With LDA, we obtain for VCuBe4 intermetallic (space group P3m1, no. 156) a formation energy per atom of -0.1 eV per atom.
Calculations on Au3TlSi (space group P4/nmm) with r2SCAN yield a formation energy per atom of 0.0 eV per atom.
Calculations on YB6 (yttrium boride) (space group Pm-3m, no. 221) with r2SCAN yield a formation energy per atom of -0.5 eV per atom.
With vdW-DF-cx, we obtain for KBi intermetallic (space group Pmma, no. 51) a formation energy per atom of -0.4 eV per atom.
Calculations on RbSiH3 (space group R3m, no. 160) with r2SCAN yield a formation energy per atom of -0.2 eV per atom.
With HSE06, we obtain for KAg3Se2 (space group C2/m) a formation energy per atom of -0.5 eV per atom.
Calculations on Re3BeAlSi4 (space group Cm) with r2SCAN yield a formation energy per atom of -0.5 eV per atom.
Calculations on NaScTi2O6 (sodium scandium titanium oxide) (space group Pm, no. 6) with r2SCAN yield a formation energy per atom of -3.3 eV per atom.